When a complex of Fe at the Ga position and Zn at the Ga position (Fe_Ga–Zn_Ga) in wurtzite GaN [P63mc] (charge 0, spin 2, about C1 symmetry, nucleus: Ga with 4 N at 1.94 to 1.98 Å, 3.2 Å from the atom with the most spin) is calculated with r²SCAN on HSE06 geometries (remark: the isotropic part lacks core polarization; in a test radical the isotropic part was over 25% off the all-electron value), the ⁶⁹Ga isotropic hyperfine coupling is 14.0 MHz and the dipolar hyperfine coupling T(⁶⁹Ga) (A∥ = A_iso + 2T) is 1.54 MHz.